Computed values

r2SCAN gives Ba4O12RhTi3 in No. 156 a relative change in magnetic moment per unit volumetric strain, (dM/M)/(dV/V) of -0.08 and a bulk modulus of elasticity of 139 GPa.
r2SCAN predicts that Co5PdSe8 in No. 216 has a relative change in magnetic moment per unit volumetric strain, (dM/M)/(dV/V) of 2.66 and a bulk modulus of elasticity of 96.8 GPa.
r2SCAN gives Ti2FeCoIr2Ga2 in P-4m2 a relative change in magnetic moment per unit volumetric strain, (dM/M)/(dV/V) of 1.19 and a bulk modulus of elasticity of 221 GPa.
r2SCAN gives Fe2Ir5Ni in No. 139 a relative change in magnetic moment per unit volumetric strain, (dM/M)/(dV/V) of 0.71 and a bulk modulus of elasticity of 289 GPa.
r2SCAN gives MgSi2Yb2 in No. 127 a relative change in magnetic moment per unit volumetric strain, (dM/M)/(dV/V) of -1.51 and a bulk modulus of elasticity of 62.3 GPa.
r2SCAN gives GdP2Ru2 in No. 139 a relative change in magnetic moment per unit volumetric strain, (dM/M)/(dV/V) of -0.01 and a bulk modulus of elasticity of 154 GPa.
r2SCAN gives TbTiGe in P4/nmm (remark: 4f moments left out) a relative change in magnetic moment per unit volumetric strain, (dM/M)/(dV/V) of 0.36 and a bulk modulus of elasticity of 91.8 GPa.
r2SCAN gives MnPW in No. 62 a relative change in magnetic moment per unit volumetric strain, (dM/M)/(dV/V) of 2.49 and a bulk modulus of elasticity of 220 GPa.